First-principles data

* PtRu₂Ti (P2₁/m, #11): PBEsol ΔH_f -0.45 eV per atom
* AlMo₅Nb₄ (P4/mmm, #123): HSE06 (remark: doubtful: it includes the strain energy of another functional's geometry) ΔH_f -0.11 eV per atom
* ordered GaAs₀.₈₇₅Sb₀.₁₂₅ (I-42m, #121): MACE-MPA-0 (machine-learned potential) ΔH_f -0.32 eV per atom
* AlTiZn (P6₃/mmc, #194): PET-OMat-S (machine-learned potential) ΔH_f -0.32 eV per atom
* CaFeIrGe2 (C2): HSE06 (remark: doubtful: it includes the strain energy of another functional's geometry) ΔH_f -0.52 eV per atom
* As₂In₅NP₂ (R3m, #160): r²SCAN ΔH_f -0.19 eV per atom
* LaOTe (Cmce, #64): AM05 (remark: doubtful: it includes the strain energy of another functional's geometry) ΔH_f -2.34 eV per atom
* CoPb2 (Fddd): PET-OMat-S (machine-learned potential) ΔH_f 0.30 eV per atom
* Ge₂PtSe₂Te₂ (C2/m, #12): LDA (remark: doubtful: it includes the strain energy of another functional's geometry) ΔH_f -0.25 eV per atom
* N₂OSe₃ (Cc, #9): rev-vdW-DF2 ΔH_f 0.37 eV per atom
* AlNV₃ (Cmcm, #63): MACE-MPA-0 (machine-learned potential) ΔH_f -0.69 eV per atom
* GePb₂Te₄Zn (Cmmm, #65): r²SCAN ΔH_f -0.21 eV per atom